DFT results

| Crystal | Space group | Functional | Lead of the lowest order, collinear or not, over parallel spins [meV per magnetic atom] |
|---|---|---|---|
| SeV | P63/mmc | r2SCAN | 240 |
| O6Ru2Ti | P21/c | r2SCAN | 102 |